Simulation summary

Compound; Case; Theory; Remark; Result
H on O's site in a stack of amorphous Al2O3 between Mo(110) electrodes with 6.2 more O per nm²; 1.0 Å from the electrode's outer plane at interface 1, at a site bonded to 1 Al + 3 Mo, 8.9×10¹³ per cm²; HSE06; "one site in one model; not checked against measurements"; E_form (E_F = electrode Fermi level, μ referenced to molecular H2 and O2) 3.08 eV
C-for-O substitution in the TaN(001)/a-HfO2/TaN(001) stack; 2.1 Å from the electrode's outer plane at interface 1, at a site bonded to 3 Hf + 1 Ta, 8.0×10¹³ per cm²; HSE06; "one site in one model; not checked against measurements"; ΔE_form (Fermi level of the electrode, bulk graphite and O2 molecule references) 4.93 eV